Computed values

According to DFT-PBEsol, S diffusion in the Ir bulk (remark: the same calculation in r2SCAN missed its lab check) has a migration barrier of the pair of substitutional S and a vacancy on Ir sites of 1.97 eV.